Calculated properties

optPBE-vdW run on LaB7C in P-6m2 finished: density of states N(E) averaged over approximately E_F ± 0.4 eV = 0.395 states/eV per atom
DFT-PBEsol run on barium magnesium gold silicide BaMgAuSi₂ in No. 22 (remark: doubtful: it relaxed to a cell whose proportions differ from the given one's by over 8%) finished: density of states N(E) averaged over approximately E_F ± 0.4 eV = 0.287 states/eV per atom
mTASK run on γ-TiCu in P4/nmm, Li substituting for Cu, 25% Li finished: density of states N(E) averaged over approximately E_F ± 0.4 eV = 0.531 states/eV per atom
DFT (r2SCAN) run on Fe₂Pd₅ intermetallic in No. 2, substitutional Al on the Fe site (Al_Fe), 1 of 8 replaced finished: density of states N(E) averaged over approximately E_F ± 0.4 eV = 0.609 states/eV per atom, near-E_F spin polarization = -55.05 %, net spin magnetization integrated over the cell = 28.63 μ_B, maximum local spin moment = 3.508 μ_B
WC run on Ru17PbB18 in R3m finished: density of states N(E) averaged over approximately E_F ± 0.4 eV = 0.329 states/eV per atom
DFT (r2SCAN) run on BaPd₂Al₃ intermetallic in No. 63, substitutional Au on the Pd site (Au_Pd), 1 of 8 replaced finished: density of states N(E) averaged over approximately E_F ± 0.4 eV = 0.401 states/eV per atom
DFT-PBEsol run on Nb5Te4 in I4/m, P substituting for Te, 1 in 12 finished: density of states N(E) averaged over approximately E_F ± 0.4 eV = 0.599 states/eV per atom
DFT (r2SCAN) run on Ti2Pt9Ge in P4/mmm, neutral Pt vacancy (site 3 of 4), 24-atom cell (remark: doubtful: the average over energy may be far from the value at the Fermi level itself, and can even change the other way) finished: density of states N(E) averaged over approximately E_F ± 0.4 eV = 0.427 states/eV per atom